near-surface diffusion of atomic O into the Cu(111) slab, 3 O adatoms per cell (5.9 per nm²), the least tightly bound one going from its lowest-energy adsorbed state to its lowest-energy absorbed state up to 2.15 Å deep, the rest staying on the surface; rev-vdW-DF2 (remark: not checked against measurements; rough, as the saddle is mainly a motion of other atoms; the saddle leads to a state with another adatom moved); zero-point correction to the barrier: -0.04 eV